Formula; Symmetry; System; Theory; Result
Co3IrIn8; No. 89; -; MACE-MPA-0 (machine-learned potential); "polycrystalline transverse sound velocity 2.115 km/s; Debye temperature from elastic constants 260.2 K"
VTe2; P-6m2; Sb substituting for Te (site 1 of 4), 12.5% Sb; rVV10; "cell parameter a 3.658 angstrom; c 27.06 angstrom; mean dopant–neighbour distance over the 3 closest atoms 2.835 angstrom; per-atom volume change ΔV/V0 -1.038 %"
In3Ga3S8; Imm2; -; r²SCAN; "cell parameter a 7.356 angstrom; unit-cell parameter b 7.736 angstrom; c 10.56 angstrom"
inverse Heusler Fe2CoSi; No. 216; (110) facet, slab thickness = 7.8 Å; r2SCAN+rVV10; max. atomic spin moment ms 2.986 μ_B